DFT results

- polar orthorhombic (Pca21) Hf$_{0.5}$Zr$_{0.5}$O$_{2}$ with Y on 9.38% of the cation sites and V on 9.38% of the cation sites, stress-free, one quasi-random Hf13Zr13Y3V3O64 cell: r2SCAN+rVV10 (remark: the polar phase is strongly distorted) average Born effective charge of Y 4.05 e, average Born effective charge of Hf 5.32 e, average Born effective charge of Zr 5.38 e, average Born effective charge of V 5.46 e, average Born effective charge of O -2.62 e